DFT results

We ran harmonic transition-state theory on optB88-vdW//rev-vdW-DF2 on the reaction CH3CH2OH* → CH3CH2O* + H* on Ru(0001) precovered with 1.9 (MeCp) per nm² (1.59 nm² cell) (remark: the same calculation in rev-vdW-DF2 missed its lab check on clean surfaces' barriers; any barrier to entering the layer is left out) and found that its base-10 logarithm of the reaction probability per incident gas molecule at 300 °C, if not blocked by the layer is -0.4.
We ran harmonic transition-state theory on RPBE//rev-vdW-DF2 on the reaction CH3OH* → CH3O* + H* on Rh(211) precovered with 1.7 hfac per nm² (1.78 nm² cell, hfac: hexafluoroacetylacetonate) (remark: the layer has a lower arrangement that the search missed; the search may have missed a lower arrangement of the layer; any barrier to entering the layer is left out) and found that its base-10 logarithm of the reaction probability per incident gas molecule at 300 °C, if not blocked by the layer is -7.2.
When the reaction H2O* → OH* + H* on Mo(110) precovered with 1.7 PhEt per nm² (1.75 nm² cell, PhEt: ethylbenzene) is calculated with harmonic transition-state theory on rev-vdW-DF2 (remark: this method missed its lab check on clean surfaces' barriers; the search may have missed a lower arrangement of the layer; any barrier to entering the layer is left out), the base-10 logarithm of the reaction probability per incident gas molecule at 300 °C, if not blocked by the layer is -0.9.
We ran harmonic transition-state theory on RPBE//rev-vdW-DF2 on the reaction Ir(hfac)(CO)2* → Ir(CF3C(O)CC(CF3)O)(CO)2* + H* on Ir(211) precovered with 7.7 O per nm² (1.82 nm² cell, hfac: hexafluoroacetylacetonate) (remark: the barrier may be far too high, as the path may not begin at the reactant's lowest pose; may be too fast, as any rise to the separated fragments isn't counted) and found that its base-10 logarithm of the reaction probability per incident gas molecule at 300 °C, if not blocked by the layer is -48.5.
We ran harmonic transition-state theory on optB88-vdW//rev-vdW-DF2 on the reaction Si2H6* → SiH3SiH2* + H* on Ni/Si-terminated NiSi(111) precovered with 1.9 (EtCp) per nm² (1.54 nm² cell) (remark: the same calculation in rev-vdW-DF2 missed its lab check on clean surfaces' barriers; any barrier to entering the layer is left out) and found that its base-10 logarithm of the reaction probability per incident gas molecule at 300 °C, if not blocked by the layer is -0.7.
When the reaction SiH3N(CH3)2* → SiH2N(CH3)2* + H* on Co/Si-terminated CoSi(100) precovered with 0.6 iPr-dad per nm² (1.56 nm² cell, iPr-dad: 1,4-diisopropyl-1,4-diazabutadiene) is calculated with harmonic transition-state theory on RPBE//rev-vdW-DF2 (remark: may be too fast, as any rise to the separated fragments isn't counted), the base-10 logarithm of the reaction probability per incident gas molecule at 300 °C, if not blocked by the layer is -2.1.